Within TM, cubic BrNaO₆Ra₂ (#225) is found to have a cell volume per atom of 14.5 A^3/atom.